Simulation summary

[HSEsol] Mo2CoNi2Si4 (P-3m1), (10-10) surface, 6.5 Å film: density of states within about 0.2 eV of the Fermi energy = 0.326 states/eV per atom
[PET-MAD-S 1.6 (machine-learned potential)] In4Ga2P5As (Cm, No. 8), Ge-on-P substitution (GeP) (site 2 of 5), 1 in 15: ΔE_sub = 1.54 eV
[DFT (r2SCAN)] CoPtNi2Al2 (P4mm, No. 99): lowest zone-center optical phonon frequency (negative if imaginary) = 113.7 cm-1
[DFT (r2SCAN)] ordered Hf0.6Zr0.4N (Cm, No. 8), neutral Hf vacancy (VHf) (site 2 of 3), 30-atom cell: density of states within about 0.4 eV of the Fermi energy = 0.289 states/eV per atom
[DFT (r2SCAN)] Hf6NiSe2 (P31m, No. 157), neutral native Ni interstitial (Ni_i), 27-atom cell, from the pure elements: defect formation enthalpy ΔHf = 1.37 eV
[r2SCAN+SOC] LiPdH (P4/mmm), (110) surface, 9.7 Å film (remark: doubtful: it includes the strain energy of another functional's geometry): surface energy per unit area = 0.95 J m-2
[hybrid DFT (HSE06)] Pd2SnSe3(0001) surface (P-3m1, No. 164), 15.0 Å film: calculated Eg = 0.00 eV
[PET-OMat-S (machine-learned potential)] Ba2SrGe6 (Immm): atomic volume = 31.1 Å³/atom
[r2SCAN+rVV10] Ti3Pt3GeSi2 (Imm2, No. 44), neutral Ge vacancy (VGe), 36-atom cell (remark: doubtful: the moment doesn't fit the electron count, so bands are partly filled on this k-mesh): total spin moment per cell = 0.889 μB, largest atomic spin magnetic moment = 0.168 μB
[DFT-PBEsol] Nb5Si4 (P63/mcm, No. 193), neutral Si vacancy (VSi) (8-fold site), 36-atom cell, Nb-rich: defect formation enthalpy ΔHf = -1.22 eV
[DFT (r2SCAN)] Bi2Si3O9 (P63/m), Be substituting for Bi, 1 in 4 (remark: doubtful: it includes the strain energy of another functional's geometry): ΔE_sub = 0.28 eV
[r2SCAN+SOC] Y4AuAl3 (P4/mmm, No. 123), neutral Y vacancy (VY) (14-fold site), 32-atom cell, from the pure elements (remark: doubtful: it includes the strain energy of another functional's geometry): defect formation enthalpy ΔHf = 1.58 eV
[r2SCAN+rVV10] Cu2GeS2Se (Imm2, No. 44), Zn-on-Cu substitution (ZnCu), 1 in 10: density of states within about 0.4 eV of the Fermi energy = 0.105 states/eV per atom
[r2SCAN+SOC] Sc2PdAu (P4/mmm, No. 123), Lu-on-Sc substitution (LuSc), 1 in 16 (remark: doubtful: it includes the strain energy of another functional's geometry): ΔE_sub = -0.03 eV
[DFT (r2SCAN)] Zn2Al3 (P-3m1), Ga substituting for Al (next to 6 Al and 6 Zn), 1 in 21: density of states within about 0.4 eV of the Fermi energy = 0.327 states/eV per atom
[DFT (r2SCAN)] Cr3Si-type Nb3Si, Sn-on-Nb substitution (SnNb), 1 in 24: unit-cell edge length a = 5.117 Å, mean dopant-site bond length (CN = 14) = 3.040 Å, atomic volume change ΔΩ/Ω0 = 1.103 %
[PET-OMat-S+D3(BJ) (machine-learned potential)] Ga4Al4TeSe3S4 (P3m1): E_form = -0.68 eV atom⁻¹
[SOGGA] HfPt6Cu (P4/mmm, No. 123), neutral Cu vacancy (VCu), 32-atom cell, from the pure elements (remark: doubtful: it includes the strain energy of another functional's geometry): defect formation enthalpy ΔHf = 1.52 eV
[WC] Co3PtNi2 (P3m1, No. 156): density of states within about 0.2 eV of the Fermi energy = 1.100 states/eV per atom, near-EF spin polarization = -69.83 %, largest atomic spin magnetic moment = 1.818 μB
[vdW-DF2] La3CuSnS7 (P63), Zn substituting for Cu, 1 in 4 (remark: doubtful: it includes the strain energy of another functional's geometry): ΔE_sub = -0.17 eV
[TM] PdAuO2 (P63/mmc, No. 194), In-on-Au substitution (InAu), 1 in 8 (remark: doubtful: it includes the strain energy of another functional's geometry): ΔE_sub = -1.21 eV
[SOGGA] BaCaGe (Pnma), (100) surface, 8.5 Å film: WF = 3.38 eV
[MS-PBEl] HfPdAgAl(110) surface (F-43m, No. 216), 9.1 Å film: density of states within about 0.2 eV of the Fermi energy = 0.563 states/eV per atom
[r2SCAN+D4] lithium fluoride (I4/mmm, No. 139), neutral Li vacancy (VLi), under -1.6% of biaxial strain in the (001) plane, 32-atom cell, F-rich (remark: doubtful: it includes the strain energy of another functional's geometry): defect formation enthalpy ΔHf = 1.01 eV
[hybrid DFT (HSE06)] TiCo2Se3 (P21/m, No. 11), neutral Se vacancy (VSe) (next to 2 Co and 2 Ti), 24-atom cell: total spin moment per cell = 15.95 μB, largest atomic spin magnetic moment = 2.104 μB
[DFT-PBEsol] PbGe3STe2Se (Cm, No. 8): E_form = -0.21 eV atom⁻¹
[r2SCAN+rVV10] ordered PdGe0.5Si0.5(110) surface (P4mm, No. 99), 9.6 Å film: density of states within about 0.2 eV of the Fermi energy = 0.227 states/eV per atom
[DFT-PBEsol] Ti2CN (P3m1, No. 156), Mo-on-Ti substitution (MoTi) (site 1 of 6), 1 in 24 (remark: doubtful): ΔE_sub = 2.34 eV
[DD-r2SCANH] MgBe2Zn2S5 (R3m, No. 160): calculated largest gap near EF = 4.654 eV, calculated HOMO-LUMO energy gap ΔEHL = 4.654 eV
[r2SCAN+rVV10] CsMnVCl6 (P312), (11-20) surface, 9.5 Å film: electron affinity = 5.62 eV
[DFT (r2SCAN)] MgNbPt2 (P4/mmm, No. 123), neutral Nb vacancy (VNb), 32-atom cell, from the pure elements (remark: doubtful): defect formation enthalpy ΔHf = 2.70 eV
[optPBE-vdW] Ag4CuIn(110) surface (P4/mmm, No. 123), 8.4 Å film: density of states within about 0.2 eV of the Fermi energy = 0.396 states/eV per atom